PBEsol gives Pd3Al (I4/mcm) an electronic density of states near the Fermi level (within about 0.4 eV) of 0.585 states/eV per atom.